crystal  symmetry  method  result
TaMnPd₆ intermetallic  P4/mmm, tetragonal  r2SCAN  average volume per atom 15.1 Å^3/atom
Al₁₆Ag₁₆Te₇Se₂₄S  C2, monoclinic  HSEsol  calculated band gap including spin-orbit coupling 2.05 eV; calculated density 5.16 g/cc; E_hull (compound itself excluded from the hull) 16 meV atom⁻¹
CuCdAlS3  Cm  r²SCAN+rVV10  enthalpy of formation -0.88 eV atom⁻¹
chromium nickel germanide (CrNi₉Ge₂)  P4/mmm, tetragonal  r2SCAN  enthalpy of formation -0.15 eV atom⁻¹